Calculated properties

Formula; Space group; Theory; Remark; Result
LaPS; Pnma; GAM; doubtful: it includes the strain energy of another functional's geometry; formation energy -1.35 eV per atom
Ti4Ta2C5; C2/m; PET-OMAD-S (machine-learned potential); -; volume 11.2 Å³ per atom